Simulation summary

When the elementary step CH₃CH(CH₃)OH* → CH₃C(CH₃)OH* + H* on PF₃-covered Mo(110) with 3.6 preadsorbed PF₃ per nm² (surface cell area 1.12 nm²) is calculated with RPBE//rev-vdW-DF2, the E_a from the adsorbed reactant is 1.37 eV and the ΔE_TS relative to the clean surface (gas-phase reference for both) is 0.20 eV.
When the reaction Ru(C6H6)(chd)* → Ru(chd)* + C6H6* on Al-terminated RuAl(100) precovered with 16.1 H per nm² (1.61 nm² cell, chd: 1,3-cyclohexadiene) is calculated with rev-vdW-DF2 (remark: this method missed its lab check on clean surfaces' barriers; DFT didn't follow the whole path), the E_a from the adsorbed reactant is 1.29 eV.
We ran optB88-vdW//rev-vdW-DF2 on the surface reaction HCOOH_ads → HCO_ads + OH_ads over Rh(100) (remark: the same calculation in rev-vdW-DF2 missed its lab check) and found that its E_a from the adsorbed reactant is 0.30 eV and its E_a,app (from the gas-phase reactant) is -0.53 eV.
When Ir(acac)(CO)₂_ad → Ir(CH₃C(O)CC(CH₃)O)(CO)₂_ad + H_ad on iridium (211) bearing 7.7 preadsorbed NH per nm² (1.82 nm² cell, acac: acetylacetonate) is calculated with rev-vdW-DF2 (remark: this method missed its lab check on clean surfaces' barriers; it may split as it lands; the barrier may be far too high, as the path may not begin at the reactant's lowest pose), the E_a from the adsorbed reactant is 0.72 eV.
We ran RPBE//rev-vdW-DF2 on the dissociation step MoN(PF₃)₃(ad) → MoN(PF₃)₂(ad) + PF₃(ad) on β-Mo₂N(001) with mixed Mo/N termination (remark: the program warned about an electronic state) and found that its E_a from the adsorbed reactant is 0.57 eV.
We ran RPBE//rev-vdW-DF2 on the reaction SiH2Cl2* → SiHCl2* + H* on Ni/Si-terminated NiSi(111) precovered with 1.7 CH2CHCH2 per nm² (1.16 nm² cell) (remark: the saddle is mainly another motion than the bond's breaking; the reactant is unbound in this method, so this means little) and found that its E_a from the adsorbed reactant is 0.33 eV.
We ran r2SCAN+rVV10//rev-vdW-DF2 on Co(CH₂CHCH₂)(CO)₂* → Co(CH₂CHCH₂)(CO)* + CO* on Co/Si-terminated CoSi₂(110) (remark: the same calculation in rev-vdW-DF2 missed its lab check; the saddle is mainly another motion than the bond's breaking) and found that its E_a from the adsorbed reactant is 0.62 eV.
We ran optB88-vdW//rev-vdW-DF2 on the reaction Ru(cymene)(tmm)* → Ru(CH2C(CH)CH2)(cymene)* + H* on Ru(0001) precovered with 3.8 NH per nm² (1.59 nm² cell, cymene: p-cymene, tmm: trimethylenemethane) (remark: the same calculation in rev-vdW-DF2 missed its lab check on clean surfaces' barriers) and found that its E_a from the adsorbed reactant is 0.49 eV.
We ran RPBE//rev-vdW-DF2 on the elementary step SiH₃CH₃* → CH₃* + SiH₃* on the Si-terminated tetragonal MoSi₂(112) slab bearing 9.7 CO species per nm² (surface cell area 1.24 nm²) (remark: the surface itself rearranges; the layer rearranges into a lower form than its reference; an adsorbed state may be short-lived; the layer has a lower arrangement that the search missed; the barrier may be too high, as the path starts above the reactants' lowest state; counts from the reactant's rearranged layer; the top may be too high, as its layer is in a higher form than the reactant's; may include a further rebuilding of the surface; only an estimate, as no saddle converged; the reactant is unbound in this method, so this means little) and found that its E_a from the adsorbed reactant is 3.08 eV.
We ran r2SCAN+rVV10//rev-vdW-DF2 on the splitting of adsorbed BH₂N(C(CH₃)(NCH₃))(CH₃) into surface-bound BH₂ and N,N'-dimethylacetamidinate fragments on the (111) face of nickel (Me-amd: N,N'-dimethylacetamidinate) (remark: the same calculation in rev-vdW-DF2 missed its lab check; a lower, chelated state may have been missed) and found that its E_a from the adsorbed reactant is 0.93 eV.
We ran rev-vdW-DF2 on the reaction Ti(CH3CH(CH3)O)4* → Ti(CH3CH(CH3)O)3(CH3C(CH3)O)* + H* on Si/Ti-terminated Ti5Si3(0001) (remark: this method missed its lab check; the program warned about an electronic state) and found that its E_a from the adsorbed reactant is 0.57 eV and its E_a,app (from the gas-phase reactant) is -3.16 eV.
When the reaction CpH* → (Cp)* + H* on Al/Cu-terminated θ-CuAl2(101) is calculated with optB88-vdW//rev-vdW-DF2 (remark: the same calculation in rev-vdW-DF2 missed its lab check), the E_a from the adsorbed reactant is 0.57 eV and the E_a,app (from the gas-phase reactant) is -0.12 eV.
When CH₃C(CH₂)CH₃* → CH₃C(CH)CH₃* + H* over the clean Al-terminated D023-ZrAl₃(110) surface is calculated with RPBE//rev-vdW-DF2, the E_a from the adsorbed reactant is 1.57 eV and the E_a,app (from the gas-phase reactant) is 1.50 eV.
We ran rev-vdW-DF2 on the reaction HiPr-amd* → iPr-amd* + H* on Al-terminated Ni2Al3(10-11) (HiPr-amd: N,N'-diisopropylacetamidine, iPr-amd: N,N'-diisopropylacetamidinate) (remark: this method missed its lab check) and found that its E_a from the adsorbed reactant is 1.01 eV and its E_a,app (from the gas-phase reactant) is -1.28 eV.
When the fragmentation of adsorbed CHCHNCH into CHCHN and CH adspecies on Al-terminated NiAl(100) is calculated with RPBE//rev-vdW-DF2, the E_a from the adsorbed reactant is 0.68 eV.
We ran rev-vdW-DF2 on the reaction SiH2I2* → SiHI2* + H* on Ru/Si-terminated CsCl-type RuSi(110) precovered with 2.1 tmm per nm² (0.97 nm² cell, tmm: trimethylenemethane) (remark: this method missed its lab check on clean surfaces' barriers; the surface itself rearranges; the layer rearranges into a higher form than its reference, and a lower one may exist; it may split as it lands; the barrier may be too low, as DFT didn't follow the whole path) and found that its E_a from the adsorbed reactant is 0.11 eV.